{"compound": "YTiIr₂Al", "space_group": "I4̄m2", "method": "HSE06", "density of states within about 0.4 eV of the Fermi energy [states/eV per atom]": 0.529}
{"compound": "Mg₂HfPt₃", "space_group": "P3̄m1", "system": "neutral Pt-on-Hf antisite defect (Pt_{Hf}), 36-atom supercell", "method": "HSE06", "density of states within about 0.4 eV of the Fermi energy [states/eV per atom]": 0.364}
{"compound": "Sc₅Si₃", "space_group": "P6₃/mcm", "method": "optB88-vdW", "density of states within about 0.4 eV of the Fermi energy [states/eV per atom]": 0.704}
{"compound": "IrPdCoNiSi₂", "space_group": "Pmm2", "method": "vdW-DF-cx", "density of states within about 0.4 eV of the Fermi energy [states/eV per atom]": 0.779}
{"compound": "Au2Ag5Zn4", "space_group": "C2/m", "system": "Ga substituting for Zn (next to 7 Ag, 2 Au and 3 Zn), 1 in 12", "method": "r²SCAN", "density of states within about 0.4 eV of the Fermi energy [states/eV per atom]": 0.223}
{"compound": "Cr₅BSi₃", "space_group": "P6₃/mcm", "system": "Nb dopant on a Cr site (Nb_{Cr}) (8-fold site), on 1 of 20 sublattice sites", "method": "PBEsol", "density of states within about 0.4 eV of the Fermi energy [states/eV per atom]": 0.966, "spin polarization around the Fermi energy [%]": -2.07, "largest atomic spin magnetic moment [μ_B]": 0.507}
{"compound": "ZnIn₂", "space_group": "Fm3̄m", "system": "Cd dopant on an In site (Cd_{In}), on 1 of 16 sublattice sites", "method": "HISS", "remark": "doubtful", "density of states within about 0.4 eV of the Fermi energy [states/eV per atom]": 0.295}
{"compound": "WMn₂Si", "space_group": "Fm3̄m", "method": "HSE06", "density of states within about 0.4 eV of the Fermi energy [states/eV per atom]": 0.214}
{"compound": "Sc₄Sb₃Se", "space_group": "Pmm2", "system": "neutral vacancy on the Se sublattice (V_{Se}), 32-atom supercell", "method": "LDA", "density of states within about 0.4 eV of the Fermi energy [states/eV per atom]": 0.492}
{"compound": "TlInCuCl2Br2", "space_group": "Cmcm", "method": "HSE06", "density of states within about 0.4 eV of the Fermi energy [states/eV per atom]": 0.348}
{"compound": "NbRhPtZn", "space_group": "I4̄m2", "system": "neutral Rh-on-Zn antisite defect (Rh_{Zn}), 32-atom supercell", "method": "r²SCAN", "density of states within about 0.4 eV of the Fermi energy [states/eV per atom]": 0.422}
{"compound": "Ta₅B₂Ge", "space_group": "Fmmm", "system": "Nb dopant on a Ta site (Nb_{Ta}) (4-fold site), on 1 of 20 sublattice sites", "method": "HSE06", "density of states within about 0.4 eV of the Fermi energy [states/eV per atom]": 0.250}
{"compound": "CaY₂In₉", "space_group": "P4/mmm", "method": "r²SCAN", "density of states within about 0.4 eV of the Fermi energy [states/eV per atom]": 0.434}
{"compound": "SrMg2Pt", "space_group": "R3m", "method": "PBEsol", "density of states within about 0.4 eV of the Fermi energy [states/eV per atom]": 0.540}
{"compound": "Mo₇CrN₈", "space_group": "P3m1", "system": "Bi dopant on a Mo site (Bi_{Mo}) (site 3 of 3), on 1 of 14 sublattice sites", "method": "TM", "density of states within about 0.4 eV of the Fermi energy [states/eV per atom]": 0.434, "spin polarization around the Fermi energy [%]": -9.77, "net spin magnetization integrated over the cell [μ_B]": 2.818, "largest atomic spin magnetic moment [μ_B]": 1.749}
{"compound": "Cu₁₅In₄", "space_group": "P4/mmm", "system": "Pb dopant on an In site (Pb_{In}) (site 1 of 2), dopant: Pb, 25%", "method": "mBEEF", "density of states within about 0.4 eV of the Fermi energy [states/eV per atom]": 0.306}